DFT results

(10-10) Ca1 Mg1 S2 surface (R-3m, rhombohedral), 6.7 Å film / HSEsol / theoretical smallest direct gap 2.688 eV
In3PAsSb (Imm2), (100) surface, 10.9 Å film / HSE06 / theoretical smallest direct gap 1.136 eV